Computed values

With ωB97X-D3(BJ), we obtain for an intermediate of the gas-phase ligand exchange NiCp(NO) + Al(CH3)3 → Ni(CH3)(NO) + Al(CH3)2Cp (singlet state, after bond formation but before bond cleavage) (remark: spin-contaminated) an Al–C separation for the bond created by the reaction of 2.47 Å and an Al–C Mayer BO (bond made in the reaction) of 0.36.